DFT results

crystal & symmetry & functional & result \\
\hline
double perovskite Cs2KTbCl6 & - & r2SCAN+rVV10 & occupation n_5p per Cs atom 6.0; mean energy of the filled cesium 5p states measured from the valence band edge -6.05 eV; occupation n_3p per K atom 6.0; mean energy of the filled potassium 3p states measured from the valence band edge -10.58 eV; occupation n_5d per Tb atom 1.7; occupation n_3p per Cl atom 5.6 \\
LaAgPF & P4/nmm & r2SCAN & occupation n_3p per P atom 4.0; mean energy of the filled phosphorus 3p states measured from the valence band edge -2.61 eV; occupation n_2p per F atom 5.5; mean energy of the filled fluorine 2p states measured from the valence band edge -7.10 eV \\